Relaxed structures from a DFT study of a vacancy of Si next to interstitial Li in Si (Fd-3m)

They can include metastable forms and reference structures, such as a clean host or a free molecule. Learned potentials proposed many of the starting structures, and made any amorphous part.

A periodic cell (LiSi255, charge +1, net moment 2 μB), relaxed in r2SCAN:
256
Lattice="-10.8885 10.8885 10.8885 10.8885 -10.8885 10.8885 10.8885 10.8885 -10.8885" pbc="T T T"
Si 9.53 9.528 -9.524
Si 10.897 8.171 -8.166
Si 8.168 10.888 -8.163
Si 9.54 6.815 -6.801
Si 6.807 9.528 -6.803
Si 5.447 5.449 -5.441
Si 16.332 5.443 -5.444
Si 8.167 8.167 -5.444
Si 5.452 10.886 -5.436
Si 4.091 4.114 -4.05
Si 9.532 4.082 -4.08
Si 6.809 6.808 -4.079
Si 12.252 6.8 -4.086
Si 4.085 9.528 -4.08
Si 9.528 9.526 -4.084
Si 6.816 12.248 -4.072
Si 4.088 14.971 -4.081
Si 5.443 2.722 -2.715
Si 16.33 2.72 -2.719
Si 8.166 5.44 -2.722
Si 13.607 5.422 -2.74
Si 2.719 5.463 -2.7
Si 5.444 8.167 -2.72
Si 10.883 8.158 -2.73
Si 2.725 10.888 -2.719
Si 8.181 10.881 -2.707
Si 5.451 13.609 -2.717
Si 2.729 16.329 -2.718
Si 4.086 1.359 -1.353
Si 9.529 1.36 -1.358
Si 14.971 1.358 -1.358
Si 20.415 1.359 -1.354
Si 1.362 4.084 -1.354
Si 6.808 4.082 -1.356
Si 12.251 4.076 -1.361
Si 17.696 4.078 -1.36
Si 9.527 6.802 -1.361
Si 14.98 6.772 -1.391
Si 1.364 9.528 -1.358
Si 6.803 9.526 -1.36
Si 12.247 9.52 -1.377
Si 4.085 12.249 -1.359
Si 1.362 14.969 -1.359
Si 4.086 6.815 -1.347
Si 0.001 -0.001 0.005
Si 5.448 -0.005 0.003
Si 10.89 -0.004 0.002
Si 16.328 0 0.009
Si 2.722 2.72 0.005
Si 8.166 2.717 0.002
Si 13.611 2.718 0.002
Si 0.001 5.444 0.006
Si 5.442 5.441 0.003
Si 10.885 5.436 -0.003
Si 16.332 5.438 0.001
Si 13.591 8.121 -0.048
Si 2.721 8.171 0.009
Si 8.158 8.158 -0.004
Si 0.004 10.888 0.002
Si 5.444 10.887 0.002
Si 2.725 13.609 0.002
Si 0.005 16.332 0.002
Si 9.528 -1.363 1.362
Si 14.97 -1.363 1.366
Si 1.363 1.358 1.364
Si 6.806 1.357 1.364
Si 12.252 1.358 1.364
Si 17.695 1.359 1.365
Si -1.359 4.081 1.363
Si 4.083 4.081 1.365
Si 9.526 4.076 1.363
Si 14.974 4.076 1.363
Si 1.363 6.804 1.365
Si 6.801 6.8 1.364
Si 12.249 6.789 1.362
Si -1.354 9.524 1.363
Si 4.085 9.528 1.366
Si 9.511 9.52 1.359
Si 1.363 12.247 1.364
Si 6.804 12.246 1.365
Si -1.355 14.972 1.363
Si 4.085 14.97 1.362
Si 1.365 17.692 1.364
Si 10.89 -2.723 2.723
Si 16.335 -2.721 2.724
Si 2.726 -0.004 2.724
Si 8.168 -0.003 2.723
Si 13.614 -0.001 2.727
Si 0.002 2.72 2.726
Si 5.439 2.713 2.722
Si 10.89 2.718 2.723
Si 16.336 2.719 2.728
Si -2.718 5.44 2.729
Si 2.722 5.442 2.725
Si 8.147 5.422 2.719
Si 13.609 5.433 2.722
Si 10.839 8.121 2.703
Si 0.003 8.162 2.728
Si 5.442 8.163 2.724
Si -2.712 10.889 2.722
Si 2.723 10.884 2.727
Si 8.161 10.884 2.727
Si 0.004 13.609 2.723
Si 5.444 13.609 2.723
Si 2.725 16.33 2.723
Si -2.701 16.351 2.719
Si 9.528 -4.082 4.085
Si 14.975 -4.079 4.087
Si 1.365 -1.36 4.085
Si 6.807 -1.363 4.083
Si 12.254 -1.363 4.082
Si -1.36 1.361 4.086
Si 4.082 1.357 4.085
Si 9.53 1.358 4.083
Si 14.977 1.359 4.09
Si -4.082 4.083 4.088
Si 1.361 4.082 4.086
Si 6.795 4.07 4.087
Si 12.251 4.076 4.087
Si -1.361 6.804 4.088
Si 4.082 6.803 4.085
Si 9.496 6.772 4.092
Si 14.963 6.806 4.075
Si 1.362 9.521 4.09
Si 6.8 9.524 4.087
Si -1.354 12.248 4.087
Si 4.084 12.245 4.082
Si 9.511 12.251 4.091
Si -4.051 15.002 4.092
Si 1.364 14.969 4.083
Si 6.803 14.97 4.085
Si 12.049 9.418 4.193
Si 2.724 -2.725 5.443
Si 8.167 -2.722 5.444
Si 13.612 -2.721 5.447
Si 0.001 -0.001 5.445
Si 5.447 -0.002 5.443
Si 10.897 0 5.44
Si 2.723 2.72 5.445
Si 8.169 2.72 5.443
Si 13.615 2.719 5.449
Si -5.445 5.448 5.444
Si 5.443 5.443 5.444
Si 10.888 5.438 5.444
Si -2.726 8.166 5.444
Si 8.161 8.163 5.448
Si 0.003 10.883 5.449
Si 5.442 10.887 5.447
Si -2.716 13.61 5.444
Si 2.721 13.602 5.44
Si 0.002 16.33 5.443
Si 10.883 -5.436 5.452
Si -2.718 2.72 5.452
Si 0.002 5.439 5.452
Si 2.724 8.158 5.453
Si 10.839 10.908 5.49
Si 8.158 13.615 5.453
Si 9.527 -6.805 6.809
Si 6.809 -4.087 6.802
Si 12.252 -4.08 6.811
Si 4.087 -1.365 6.801
Si 9.541 -1.365 6.795
Si 1.364 1.358 6.805
Si 6.81 1.358 6.802
Si 12.253 1.359 6.807
Si -1.355 4.077 6.816
Si 4.084 4.082 6.804
Si 9.528 4.078 6.809
Si -4.083 6.804 6.806
Si 1.362 6.794 6.817
Si 6.802 6.801 6.81
Si 12.241 6.798 6.813
Si -1.361 9.522 6.807
Si 4.082 9.525 6.808
Si 9.496 9.519 6.838
Si 1.363 12.245 6.807
Si 6.801 12.247 6.811
Si -4.076 12.258 6.813
Si 4.086 14.958 6.795
Si 8.188 0.003 8.148
Si 10.885 -8.163 8.175
Si 8.166 -5.444 8.171
Si 5.447 -2.725 8.161
Si 10.891 -2.72 8.17
Si 2.726 -0.005 8.162
Si 0.011 2.71 8.181
Si 5.452 2.727 8.159
Si 10.893 2.721 8.167
Si -2.718 5.439 8.171
Si 2.729 5.429 8.182
Si 8.17 5.444 8.167
Si -5.445 8.167 8.163
Si 0.002 8.159 8.172
Si 5.443 8.166 8.168
Si 10.888 8.167 8.173
Si -8.168 10.889 8.178
Si -2.718 10.881 8.171
Si 2.722 10.886 8.169
Si 8.147 10.892 8.188
Si 0.001 13.605 8.167
Si 9.532 -4.086 9.529
Si 6.838 -1.369 9.497
Si 4.09 1.363 9.512
Si 9.534 1.359 9.527
Si -4.074 4.077 9.534
Si 6.808 4.083 9.528
Si -6.801 6.804 9.528
Si -1.355 6.795 9.534
Si 4.084 6.807 9.529
Si 9.528 6.802 9.533
Si -9.526 9.524 9.535
Si -4.082 9.522 9.528
Si 1.361 9.525 9.529
Si 6.795 9.524 9.541
Si -1.338 1.352 9.551
Si 1.37 4.059 9.551
Si 5.49 0.019 10.84
Si 8.166 -8.168 10.894
Si 8.173 -2.722 10.889
Si 0.038 -0.026 10.927
Si -2.709 2.71 10.901
Si 2.748 2.683 10.928
Si 8.174 2.725 10.885
Si -5.437 5.439 10.891
Si 0.011 5.43 10.901
Si 5.452 5.452 10.884
Si -8.162 8.162 10.892
Si -2.718 8.159 10.891
Si 2.723 8.166 10.891
Si 8.169 8.168 10.891
Si 4.194 -1.472 12.049
Si 6.812 -4.091 12.242
Si 4.09 4.099 12.248
Si 1.407 1.314 12.297
Si 6.821 1.361 12.25
Si -1.338 4.06 12.259
Si -4.072 6.794 12.251
Si 1.364 6.806 12.253
Si 6.81 6.809 12.252
Si -6.799 9.521 12.252
Si 5.44 -2.718 13.609
Si 0.038 2.684 13.637
Si 5.49 2.771 13.592
Si -2.708 5.429 13.618
Si 2.726 5.449 13.616
Si -5.436 8.158 13.613
Li 3.053 -0.33 13.941
Si 6.805 -1.353 14.963
Si 1.359 4.099 14.98
Si -6.804 6.803 14.972
Si 4.194 1.562 15.083
Si 2.719 -2.718 16.329
Si 5.44 0.002 16.329
Si 2.702 2.77 16.379
Si 4.074 -1.352 17.694
Si 1.361 1.361 17.71

A periodic cell (LiSi255, charge +1), relaxed in r2SCAN:
256
Lattice="-10.8885 10.8885 10.8885 10.8885 -10.8885 10.8885 10.8885 10.8885 -10.8885" pbc="T T T"
Si 10.883 10.89 -10.882
Si 9.522 9.527 -9.523
Si 10.887 8.167 -8.166
Si 9.528 6.807 -6.803
Si 12.247 9.528 -6.805
Si 9.523 12.25 -6.806
Si 16.328 5.447 -5.442
Si 8.16 8.163 -5.447
Si 13.608 8.166 -5.446
Si 10.883 10.888 -5.447
Si 8.162 13.611 -5.445
Si 4.086 4.087 -4.069
Si 9.529 4.084 -4.08
Si 14.97 4.082 -4.084
Si 6.802 6.802 -4.083
Si 12.247 6.805 -4.087
Si 9.52 9.526 -4.089
Si 6.791 12.253 -4.094
Si 5.444 2.718 -2.715
Si 10.889 2.723 -2.718
Si 16.326 2.726 -2.716
Si 2.715 5.447 -2.714
Si 8.163 5.442 -2.722
Si 13.604 5.442 -2.727
Si 5.437 8.163 -2.725
Si 10.88 8.162 -2.731
Si 8.143 10.882 -2.741
Si 5.44 13.611 -2.723
Si 2.725 16.33 -2.713
Si 4.083 1.361 -1.351
Si 14.967 1.362 -1.357
Si 20.408 1.363 -1.352
Si 1.358 4.084 -1.354
Si 6.805 4.084 -1.356
Si 12.248 4.086 -1.358
Si 4.082 6.807 -1.357
Si 9.524 6.806 -1.361
Si 1.361 9.527 -1.362
Si 6.796 9.526 -1.365
Si 12.243 9.528 -1.38
Si 4.079 12.25 -1.362
Si 9.494 12.253 -1.391
Si 1.359 14.971 -1.357
Si 6.8 14.973 -1.361
Si 1.357 20.416 -1.351
Si 9.538 1.364 -1.347
Si 5.446 -0.001 0.006
Si 10.894 -0.001 0.009
Si 16.323 0.002 0.009
Si 2.719 2.723 0.005
Si 8.167 2.723 0.004
Si 13.608 2.724 0.003
Si 19.048 2.726 0.007
Si -0.002 5.447 0.005
Si 5.439 5.442 0.002
Si 10.886 5.448 0.001
Si 2.719 8.167 0.002
Si 8.154 8.162 -0.005
Si 13.594 8.167 -0.013
Si 0.003 10.89 -0.002
Si 5.438 10.888 -0.002
Si 10.844 10.869 -0.041
Si 2.722 13.61 0.002
Si 8.159 13.607 0
Si 0.001 16.335 0.002
Si 5.442 16.331 0.005
Si 4.082 -1.36 1.364
Si 9.528 -1.361 1.365
Si 14.967 -1.363 1.366
Si 1.358 1.361 1.364
Si 6.806 1.362 1.365
Si 12.251 1.363 1.366
Si 17.689 1.362 1.365
Si -1.361 4.082 1.362
Si 4.08 4.083 1.364
Si 9.527 4.086 1.364
Si 14.97 4.085 1.363
Si 1.361 6.806 1.364
Si 6.798 6.805 1.362
Si 12.251 6.807 1.366
Si -1.354 9.528 1.361
Si 4.08 9.528 1.362
Si 9.505 9.528 1.359
Si 1.36 12.249 1.362
Si 6.795 12.25 1.361
Si -1.357 14.973 1.362
Si 4.08 14.972 1.364
Si 1.36 17.694 1.364
Si 5.442 -2.721 2.725
Si 10.888 -2.724 2.724
Si 16.33 -2.724 2.723
Si 2.72 0 2.724
Si 8.167 0 2.724
Si 13.609 0 2.724
Si 19.05 0 2.724
Si -0.002 2.722 2.725
Si 5.442 2.722 2.722
Si 10.888 2.724 2.723
Si 16.33 2.724 2.724
Si -2.717 5.442 2.729
Si 2.72 5.445 2.724
Si 8.158 5.442 2.719
Si 13.609 5.444 2.724
Si 0.002 8.166 2.725
Si 5.439 8.166 2.723
Si 10.872 8.167 2.709
Si -2.711 10.889 2.724
Si 2.72 10.889 2.724
Si 8.151 10.889 2.724
Si 0.002 13.611 2.723
Si 5.439 13.611 2.725
Si -2.717 16.336 2.719
Si 2.72 16.333 2.724
Si 4.081 -4.083 4.083
Si 9.527 -4.086 4.084
Si 14.97 -4.084 4.085
Si 6.806 -1.361 4.083
Si 12.251 -1.363 4.082
Si 17.689 -1.361 4.083
Si 4.082 1.361 4.084
Si 9.528 1.362 4.082
Si 14.967 1.363 4.082
Si 1.36 4.083 4.083
Si 6.801 4.082 4.085
Si 12.247 4.085 4.085
Si -1.357 6.805 4.086
Si 4.08 6.806 4.084
Si 9.513 6.802 4.089
Si 14.966 6.807 4.082
Si -4.064 9.528 4.089
Si 1.36 9.528 4.086
Si 6.795 9.528 4.087
Si -1.354 12.25 4.087
Si 4.08 12.249 4.086
Si 9.505 12.249 4.089
Si -4.072 14.975 4.089
Si 1.361 14.972 4.084
Si 6.798 14.973 4.086
Si 12.114 9.443 4.22
Si 10.886 -5.448 5.447
Si 8.167 -2.722 5.443
Si 13.608 -2.724 5.445
Si 5.446 0.001 5.441
Si 10.894 0.002 5.439
Si 16.324 -0.001 5.439
Si 2.721 2.723 5.442
Si 8.169 2.726 5.441
Si 13.609 2.724 5.445
Si -5.445 5.448 5.447
Si 0.001 5.442 5.446
Si 5.442 5.447 5.443
Si 10.89 5.451 5.443
Si 2.722 8.167 5.446
Si 8.159 8.171 5.447
Si 0.003 10.888 5.45
Si 5.438 10.89 5.45
Si -2.718 13.607 5.447
Si 2.719 13.61 5.446
Si -0.002 16.331 5.443
Si -2.713 8.162 5.452
Si -5.404 10.869 5.488
Si 10.844 10.908 5.489
Si 8.154 13.615 5.453
Si 9.524 -6.806 6.809
Si 6.805 -4.084 6.803
Si 12.249 -4.086 6.805
Si 4.083 -1.361 6.798
Si 9.538 -1.364 6.794
Si 14.968 -1.361 6.804
Si 1.357 1.361 6.799
Si 6.809 1.363 6.799
Si 12.25 1.362 6.804
Si -1.365 4.084 6.803
Si 4.082 4.084 6.801
Si 9.527 4.087 6.805
Si 14.969 4.086 6.805
Si -4.083 6.806 6.809
Si 1.359 6.807 6.805
Si 6.8 6.805 6.809
Si 12.243 6.802 6.82
Si -6.803 9.528 6.828
Si -1.355 9.526 6.812
Si 4.079 9.527 6.81
Si 9.494 9.524 6.839
Si -4.054 12.253 6.838
Si 1.361 12.25 6.81
Si 6.796 12.251 6.813
Si 8.186 0.007 8.147
Si 10.88 -8.162 8.179
Si 8.163 -5.441 8.17
Si 5.444 -2.718 8.162
Si 10.889 -2.722 8.166
Si 2.72 0 8.155
Si 13.609 0 8.165
Si -0.003 2.718 8.162
Si 5.449 2.727 8.157
Si 10.892 2.726 8.164
Si -2.722 5.442 8.17
Si 2.725 5.447 8.161
Si 8.166 5.447 8.166
Si -5.44 8.162 8.179
Si 0.003 8.163 8.172
Si 5.44 8.166 8.17
Si 10.885 8.171 8.174
Si -8.168 10.889 8.181
Si -2.703 10.882 8.189
Si 2.72 10.889 8.171
Si 8.143 10.895 8.189
Si 6.802 -6.802 9.531
Si 4.086 -4.086 9.516
Si 9.529 -4.083 9.527
Si 6.835 -1.364 9.497
Si 4.086 1.361 9.508
Si 9.533 1.363 9.523
Si 1.355 4.087 9.516
Si 6.805 4.083 9.527
Si -6.806 6.805 9.535
Si -1.361 6.803 9.531
Si 4.08 6.803 9.531
Si 9.524 6.805 9.533
Si -4.08 9.526 9.537
Si 1.361 9.527 9.532
Si 6.791 9.525 9.542
Si 5.485 0.02 10.847
Si 5.439 -5.438 10.893
Si 8.17 -2.718 10.889
Si 2.735 2.723 10.875
Si 8.175 2.727 10.884
Si 0.001 5.439 10.893
Si 5.443 5.441 10.889
Si -8.167 8.166 10.894
Si -2.72 8.163 10.895
Si 2.721 8.165 10.891
Si 8.162 8.166 10.893
Si 4.216 -1.445 12.117
Si 1.225 1.447 12.117
Si 6.817 -4.087 12.247
Si 6.824 1.361 12.247
Si -1.376 4.087 12.247
Si 4.078 4.082 12.255
Si -4.087 6.807 12.251
Si 1.359 6.805 12.251
Si 6.802 6.803 12.252
Si 5.457 -2.722 13.627
Li 2.718 -0.001 13.611
Si -0.017 2.723 13.627
Si 5.456 2.722 13.597
Si -2.731 5.447 13.617
Si 2.72 5.445 13.612
Si 6.802 -6.802 14.972
Si 1.362 4.082 14.97
Si 4.214 1.445 15.106
Si 2.735 -2.723 16.349
Si 2.705 2.722 16.348
Si 5.439 5.438 16.331
Si 1.355 1.361 17.716

A periodic cell (LiSi255, charge +1), relaxed in HSE06:
256
Lattice="-10.8781 10.8781 10.8781 10.8781 -10.8781 10.8781 10.8781 10.8781 -10.8781" pbc="T T T"
Si 10.874 10.879 -10.873
Si 9.515 9.518 -9.516
Si 10.877 8.159 -8.16
Si 9.52 6.8 -6.798
Si 9.514 12.239 -6.801
Si 8.154 8.155 -5.444
Si 10.874 10.877 -5.444
Si 8.155 13.598 -5.441
Si 4.084 4.083 -4.066
Si 9.521 4.08 -4.077
Si 6.797 6.796 -4.08
Si 12.237 6.798 -4.085
Si 9.512 9.517 -4.087
Si 6.785 12.241 -4.092
Si 5.44 2.715 -2.713
Si 10.88 2.72 -2.717
Si 16.312 2.723 -2.715
Si 2.714 5.441 -2.713
Si 8.156 5.437 -2.721
Si 13.592 5.437 -2.726
Si 5.433 8.155 -2.724
Si 10.871 8.154 -2.73
Si 8.136 10.872 -2.741
Si 5.436 13.598 -2.722
Si 2.723 16.315 -2.712
Si 4.081 1.36 -1.35
Si 14.955 1.36 -1.357
Si 20.39 1.361 -1.351
Si 1.358 4.08 -1.353
Si 6.8 4.08 -1.356
Si 12.238 4.082 -1.358
Si 4.079 6.8 -1.357
Si 9.516 6.8 -1.361
Si 1.361 9.518 -1.363
Si 6.79 9.517 -1.365
Si 12.233 9.519 -1.382
Si 4.076 12.239 -1.363
Si 9.485 12.242 -1.392
Si 1.359 14.956 -1.357
Si 6.795 14.958 -1.361
Si 1.357 20.396 -1.35
Si 9.53 1.363 -1.347
Si 5.442 -0.001 0.005
Si 10.885 -0.002 0.008
Si 16.309 0.002 0.008
Si 2.718 2.72 0.005
Si 8.16 2.72 0.003
Si 13.596 2.721 0.001
Si -0.001 5.441 0.004
Si 5.435 5.437 0
Si 10.876 5.443 -0.001
Si 2.717 8.159 0
Si 8.147 8.154 -0.006
Si 13.579 8.156 -0.017
Si 0.004 10.879 -0.003
Si 5.434 10.877 -0.003
Si 10.83 10.854 -0.047
Si 2.72 13.597 0
Si 8.151 13.594 -0.001
Si 0.003 16.319 0
Si 5.438 16.315 0.004
Si 4.08 -1.359 1.362
Si 9.52 -1.36 1.362
Si 14.954 -1.362 1.363
Si 1.358 1.359 1.362
Si 6.801 1.361 1.362
Si 12.24 1.362 1.363
Si 17.674 1.36 1.362
Si -1.358 4.078 1.36
Si 4.078 4.079 1.362
Si 9.519 4.082 1.361
Si 14.957 4.08 1.36
Si 1.361 6.799 1.361
Si 6.792 6.798 1.359
Si 12.241 6.799 1.364
Si -1.351 9.518 1.358
Si 4.077 9.519 1.359
Si 9.495 9.519 1.356
Si 1.361 12.237 1.359
Si 6.789 12.238 1.358
Si -1.354 14.959 1.359
Si 4.077 14.957 1.361
Si 1.36 17.677 1.362
Si 5.438 -2.719 2.721
Si 10.878 -2.721 2.721
Si 16.316 -2.721 2.719
Si 2.719 0 2.72
Si 8.161 0 2.72
Si 13.597 0 2.72
Si 19.033 0 2.72
Si -0.001 2.719 2.721
Si 5.438 2.719 2.719
Si 10.878 2.721 2.719
Si 16.316 2.721 2.721
Si -2.713 5.437 2.724
Si 2.719 5.439 2.72
Si 8.151 5.437 2.715
Si 13.597 5.437 2.72
Si 0.003 8.158 2.721
Si 5.434 8.158 2.719
Si 10.86 8.156 2.702
Si -2.706 10.878 2.72
Si 2.719 10.878 2.72
Si 8.143 10.878 2.72
Si 0.003 13.598 2.719
Si 5.434 13.598 2.721
Si -2.714 16.32 2.715
Si 2.719 16.317 2.72
Si 4.078 -4.079 4.078
Si 14.957 -4.08 4.08
Si 1.358 -1.359 4.078
Si 6.801 -1.361 4.077
Si 12.24 -1.362 4.077
Si 17.674 -1.36 4.078
Si 4.08 1.359 4.078
Si 9.52 1.36 4.078
Si 14.954 1.362 4.077
Si 1.36 4.079 4.078
Si 6.796 4.078 4.08
Si 12.237 4.08 4.08
Si -1.354 6.798 4.08
Si 4.077 6.799 4.079
Si 9.505 6.795 4.085
Si 14.953 6.799 4.076
Si -4.057 9.519 4.084
Si 1.361 9.519 4.081
Si 6.789 9.518 4.082
Si -1.351 12.238 4.082
Si 4.077 12.237 4.081
Si 9.495 12.237 4.084
Si -4.067 14.961 4.085
Si 1.361 14.957 4.079
Si 6.792 14.959 4.08
Si 12.094 9.428 4.223
Si 5.435 -5.437 5.439
Si 2.718 -2.72 5.435
Si 8.16 -2.72 5.437
Si 13.596 -2.721 5.439
Si 5.442 0.001 5.435
Si 10.885 0.002 5.432
Si 16.309 -0.002 5.432
Si 2.72 2.72 5.435
Si 8.162 2.723 5.435
Si 13.598 2.721 5.439
Si -5.439 5.443 5.441
Si 0.003 5.437 5.439
Si 5.438 5.441 5.436
Si 10.88 5.445 5.437
Si -2.709 8.153 5.446
Si 2.72 8.159 5.439
Si 8.151 8.163 5.441
Si 0.004 10.877 5.443
Si 5.434 10.879 5.443
Si -2.714 13.594 5.441
Si 2.717 13.597 5.44
Si 8.147 13.603 5.446
Si -0.001 16.315 5.436
Si -5.393 10.854 5.487
Si 10.83 10.902 5.487
Si 9.516 -6.799 6.801
Si 6.8 -4.08 6.796
Si 12.238 -4.082 6.798
Si 4.081 -1.36 6.79
Si 9.53 -1.363 6.786
Si 14.955 -1.36 6.796
Si 1.357 1.36 6.79
Si 6.804 1.361 6.791
Si 12.239 1.36 6.796
Si -1.362 4.08 6.796
Si 4.079 4.08 6.793
Si 9.519 4.082 6.798
Si 14.956 4.082 6.798
Si -4.078 6.8 6.801
Si 1.359 6.8 6.797
Si 6.795 6.798 6.801
Si 12.232 6.795 6.812
Si -6.795 9.519 6.822
Si -1.353 9.517 6.805
Si 4.076 9.518 6.802
Si 9.485 9.514 6.832
Si -4.048 12.242 6.832
Si 1.361 12.239 6.802
Si 6.79 12.239 6.805
Si 4.079 14.957 6.797
Si 2.719 0 8.144
Si 8.179 0.006 8.138
Si 5.445 2.725 8.148
Si 10.871 -8.153 8.17
Si 8.156 -5.437 8.161
Si 5.44 -2.715 8.152
Si 10.88 -2.72 8.157
Si 13.597 0 8.156
Si -0.002 2.715 8.152
Si 10.882 2.723 8.155
Si -2.719 5.437 8.161
Si 2.723 5.442 8.152
Si 8.16 5.441 8.157
Si -5.433 8.153 8.17
Si 0.004 8.155 8.163
Si 5.436 8.158 8.161
Si 10.876 8.163 8.166
Si -8.159 10.878 8.173
Si -2.699 10.872 8.18
Si 2.719 10.878 8.162
Si 8.136 10.885 8.181
Si 6.797 -6.796 9.52
Si 4.084 -4.083 9.506
Si 9.521 -4.08 9.517
Si 6.831 -1.364 9.486
Si 4.083 1.359 9.496
Si 9.526 1.361 9.513
Si 1.354 4.083 9.506
Si 6.8 4.079 9.517
Si -6.799 6.798 9.525
Si -1.359 6.796 9.52
Si 4.078 6.796 9.52
Si 9.516 6.798 9.522
Si -4.074 9.517 9.527
Si 1.361 9.518 9.521
Si 6.785 9.515 9.531
Si 5.486 0.024 10.831
Si 8.154 -8.155 10.883
Si 5.436 -5.433 10.881
Si 8.165 -2.715 10.877
Si 2.736 2.722 10.861
Si 8.169 2.725 10.872
Si 0.002 5.434 10.881
Si 5.439 5.435 10.877
Si -8.158 8.158 10.883
Si -2.716 8.155 10.883
Si 2.72 8.157 10.879
Si 8.155 8.158 10.881
Si 4.222 -1.45 12.096
Si 1.216 1.451 12.095
Si 6.811 -4.083 12.233
Si 6.821 1.359 12.234
Si -1.374 4.083 12.233
Si 4.075 4.079 12.242
Si -4.082 6.8 12.238
Si 1.359 6.798 12.238
Si 6.797 6.796 12.239
Si 5.456 -2.722 13.616
Li 2.717 0 13.597
Si -0.018 2.722 13.616
Si 5.456 2.722 13.581
Si -2.727 5.442 13.603
Si 2.719 5.441 13.598
Si 6.797 -6.796 14.957
Si 1.363 4.079 14.954
Si -1.359 6.796 14.957
Si 4.221 1.449 15.1
Si 2.736 -2.722 16.335
Si 2.701 2.722 16.335
Si -0.002 5.435 16.319
Si 5.436 5.433 16.315
Si 1.355 1.359 17.7
